Calculations on tetragonal Ni₅SiP (P4/mmm, tetragonal) with PET-OMat-S (machine-learned potential) yield a lowest zone-centre optic mode frequency (negative when imaginary) of 144.0 cm-1.